{"formula": "W₂BaTeO₉", "sg": "P2₁, No. 4", "case": "Te_W center, 2a site (0.28, 0.52, 0.26), most favorable growth conditions for the defect", "xc": "r2SCAN with HSE06 band edges", "E_form (EF at midgap) [eV]": 0.78}
{"formula": "Y2GaGe", "sg": "P21/m", "xc": "r²SCAN", "minimum Ga–Ge interatomic distance [Å]": 2.60, "minimum Y–Ge interatomic distance [Å]": 3.00}
{"formula": "AuPtBa₂As₂", "sg": "P6̄m2, No. 187", "xc": "r2SCAN+rVV10", "Au quadrupolar coupling constant CQ (absolute value) [MHz]": 566, "highest-frequency Au NQR line [MHz]": 283}
{"formula": "2H-GaSb", "xc": "r2SCAN+rVV10", "phonon free energy at 200 K [meV/atom]": -2}
{"formula": "FeNb₃Ta₂", "sg": "Cmmm, No. 65", "xc": "r²SCAN", "TCW [K]": 260}
{"formula": "Ba3In2O6", "sg": "I4/mmm", "case": "La on Ba's site, site 2a at 0 0 0, in the growth that favours it most", "xc": "r2SCAN with HSE06 band edges", "remark": "further charges may be stable; Its formation energy is below zero at every Fermi level, so either the crystal takes up this defect in bulk, or a competing phase that would limit it isn't listed", "E_form (EF at midgap) [eV]": -1.25}
{"formula": "In₂ZnCa₈", "sg": "Immm, No. 71", "xc": "r²SCAN", "average volume per atom [A^3/atom]": 32.6}
{"formula": "PtMg₂Si", "sg": "P6₃/mmc, No. 194", "case": "n-type carriers", "xc": "r2SCAN + spin-orbit coupling", "remark": "The undoped crystal's own electrons and holes change the coefficient by 10 μV/K or more up to 10²¹ per cm³ at 300 K, up to 10²¹ at 600 K and up to 10²¹ at 900 K, and the second set's often at heavier doping and lower temperature too. Those values, of which some even have their sign reversed, hang on the overlap, and on giving electrons and holes the same relaxation time", "thermopower at 300 K for a doping level of 1e+21 cm⁻³ [μV K⁻¹]": 1}